Calculated properties

At the HSE06 on r²SCAN geometries level, an O atom (bonded to 1 In and 2 Ga; 3.74 Å from the defect) at interstitial H (charge +1; as a hydroxyl; nearest metals In at 2.5 Å, In at 2.6 Å, In at 2.8 Å, In at 2.9 Å and Ga at 3.1 Å) in amorphous multicomponent oxide with In, Ga and Zn cations in a mole ratio of 2:3:1 (remark: such values missed their lab check; a learned potential made the glass) shows an oxygen-17 quadrupolar coupling C_Q of 4.91 MHz.

At the HSE06 on r²SCAN geometries level, an O atom (bonded to 3 In; to 4 In without the defect; 3.59 Å from the defect) at an O vacancy (charge 0; the missing O was bonded to 1 In and 2 Ga; nearest metals In at 1.7 Å, Ga at 1.8 Å, Ga at 2.8 Å, Ga at 3.1 Å and In at 3.3 Å) in amorphous InGaO_x (In/Ga = 1/2) (remark: such values missed their lab check; a learned potential made the glass; includes a lasting rearrangement of the glass) shows an oxygen-17 quadrupolar coupling C_Q of 4.78 MHz.

According to HSE06 on r²SCAN geometries, an O atom (bonded to 1 In, 1 Ga and 1 Zn; 2.91 Å from the defect) at an O vacancy holding one H (charge -1; as H on metal; the missing O was bonded to 3 Ga; nearest metals Ga at 1.7 Å, Ga at 1.7 Å, Ga at 1.7 Å, Ga at 3.5 Å and Ga at 3.7 Å) in amorphous multicomponent oxide with In, Ga and Zn cations in a mole ratio of 1:4:1 (remark: such values missed their lab check; a learned potential made the glass; metals trap two of the electrons, and in HSE06 such forms are almost never as stable as charge +1; the sign means little, as η is near 1) has an oxygen-17 quadrupolar coupling C_Q of -4.73 MHz.

At the LAK on r²SCAN geometries level, an O atom (bonded to 1 In and 1 Ga; to 2 In and 1 Ga without the defect; 1.51 Å from the defect) at interstitial H (charge +1; as a hydroxyl; nearest metals In at 2.3 Å, Ga at 2.4 Å, Ga at 2.7 Å, In at 3.0 Å and In at 3.2 Å) in amorphous In-Ga oxide (In:Ga = 2:1) (remark: such values missed their lab check; a learned potential made the glass) shows an oxygen-17 quadrupolar coupling C_Q of -5.53 MHz.

According to LAK on r²SCAN geometries, an O atom (neighbours Zn at 1.98 Å (which has 4 O), Zn at 2.00 Å (5 O), Zn at 2.08 Å (4 O), In at 2.18 Å (5 O); 2.71 Å from the defect) at an O vacancy (charge +2; the missing O was bonded to 2 In and 1 Zn; nearest metals Zn at 2.3 Å, In at 2.3 Å, In at 2.8 Å, In at 3.1 Å and In at 3.2 Å) in amorphous multicomponent oxide with In, Ga and Zn cations in a mole ratio of 2:1:3 (remark: such values missed their lab check; a learned potential made the glass) has an oxygen-17 quadrupolar coupling C_Q of 1.86 MHz and a quadrupolar asymmetry of 0.56.

At the DFT (r2SCAN) level, an O atom (neighbours Ga at 1.90 Å (which has 4 O), Ga at 1.90 Å (4 O), Ga at 1.95 Å (4 O); 2.37 Å from the defect) at an O vacancy (charge +2; the missing O was bonded to 2 Ga and 2 Zn; nearest metals Ga at 2.2 Å, Zn at 2.4 Å, Ga at 2.4 Å, Zn at 2.7 Å and Zn at 2.8 Å) in amorphous GaZnO_x (Ga/Zn = 2/1) (remark: such values missed their lab check; a learned potential made the glass) shows an oxygen-17 quadrupolar coupling C_Q of 7.31 MHz and a quadrupolar asymmetry of 0.28.

At the DFT (r2SCAN) level, an O atom (bonded to 2 Ga and 1 Zn; 3.53 Å from the defect) at interstitial H (charge +1; as a hydroxyl; nearest metals Ga at 2.5 Å, Ga at 2.5 Å, Ga at 2.8 Å, Zn at 3.1 Å and Zn at 3.3 Å) in amorphous GaZnO_x (Ga/Zn = 5/1) (remark: such values missed their lab check; a learned potential made the glass) shows an oxygen-17 quadrupolar coupling C_Q of 5.16 MHz and a quadrupolar asymmetry of 0.65.

According to HSE06 on r²SCAN geometries, an O atom (bonded to 4 Zn; 3.15 Å from the defect) at interstitial H (charge -1; as H on metal; nearest metals Zn at 1.6 Å, Zn at 1.7 Å, Zn at 3.1 Å, Zn at 3.5 Å and Ga at 3.5 Å) in amorphous Ga-Zn oxide (Ga:Zn = 1:5) (remark: such values missed their lab check; a learned potential made the glass; usually not the lowest form at this charge; includes a lasting rearrangement of the glass) has an oxygen-17 quadrupolar coupling C_Q of -2.71 MHz.